cyclo[C(CH2)CHCHCHCHCH]_ad + O_ad → cyclo[C(CH)CHCHCHCHCH]_ad + OH_ad on the (110) surface of Mo | harmonic transition-state theory on r2SCAN+rVV10//rev-vdW-DF2 (remark: the same calculation in rev-vdW-DF2 missed its lab check on barriers) | log10 of the forward rate constant in site⁻¹ s⁻¹ at 200 °C and unit coverages -2.8 | log10 of the forward rate constant in site⁻¹ s⁻¹ at 300 °C and unit coverages -0.1 | log10 of the forward rate constant in site⁻¹ s⁻¹ at 400 °C and unit coverages 1.8 | 300 °C reverse rate constant per site at unit coverages, log10(k/s⁻¹) 8.9
reaction Ru(cod)(CO)3* → Ru(CO)3* + cod* on Ru(0001), cod: 1,5-cyclooctadiene | harmonic transition-state theory on rev-vdW-DF2 (remark: this method missed its lab check on barriers; a ligand is bound by another atom than usual) | log10 k_fwd (s⁻¹) at 200 °C -7.9 | log10 k_fwd (s⁻¹) at 300 °C -3.9 | log10 k_fwd (s⁻¹) at 400 °C -1.1